Simulation summary

Li2ZrTeO6 in R3 / PBE0@PBE / calculated largest energy gap near the Fermi level 5.335 eV / calculated energy of the lowest unoccupied state relative to the highest occupied state 5.335 eV; vs observed: band gap 4.06 eV
ordered Hf0.5Zr0.5N in P4/mmm, (1 1 0)-oriented surface, 4.5 Å thick / PBE / work function 2.51 eV
CoNiGeSi in P4mm / PET-OMat-S (machine-learned potential) / lowest Γ-point phonon frequency excluding acoustic modes (imaginary reported as negative) 142.5 cm⁻¹
HfTi2WSi8 in Pm, neutral vacancy on the Ti sublattice (VTi) (site 1 of 2), supercell of 24 atoms / LDA / average DOS within approximately ±0.4 eV of the Fermi level 0.312 states/eV per atom
TiSiC2 in P3m1 / WC / calculated bandgap energy 0.90 eV
In4Al4As7Sb in Pm, Se substituting for As (site 6 of 7), 1 in 14 / PBE (remark: doubtful) / substitution energy E_sub 0.06 eV
Sb4SeS3I4 in Pm / PBE+D3 / hole effective mass mh* harmonically averaged over directions 0.732 m_0 / alloy formation enthalpy from the Pnma parent compounds SbSeI and SbSI 1.912 meV/atom
ordered GaTe0.75S0.25 in Cm / LDA / hole effective mass mh* harmonically averaged over directions 0.305 m_0
ordered In0.5Al0.5As in P3m1, (11-20)-oriented surface, 10.4 Å thick / MS2 / VBM depth below vacuum 5.30 eV
ordered Hf0.5Zr0.5O2 in Pban / PET-OMAD-S (machine-learned potential) / mean atomic volume 11.0 Å^3/atom
B1 CaO, (1 1 0)-oriented surface, 13.7 Å thick / r2SCAN / VBM depth below vacuum 3.79 eV
Ga2Al3As4Sb in R3m / PBEsol / shear modulus (VRH average) 37.32 GPa / Hill-averaged Young's modulus 94.14 GPa / elastic modulus C11 121.6 GPa / elastic modulus C12 39.82 GPa / elastic modulus C13 33.98 GPa / elastic modulus C33 133.2 GPa
W2MoS6, neutral Mo on the W site (MoW) (site 1 of 2) in a sheet, supercell of 27 atoms / HSE06@PBE / calculated largest energy gap near the Fermi level 2.424 eV / calculated energy of the lowest unoccupied state relative to the highest occupied state 2.424 eV
ordered Sn0.25Si0.75C in P3m1 / HSE06 / calculated bandgap energy 1.94 eV
Al in Fm-3m, (110) surface, 8.5 Å film / EAM (force field) / specific surface energy 1.03 J/m²; vs observed: Al (Fm-3m): mean surface energy 0.98 J/m² (solid-vapor surface)
GeSiN2O in Cc, (0 1 0)-oriented surface, 11.2 Å thick / PBE+D3(BJ) / calculated direct band gap 2.514 eV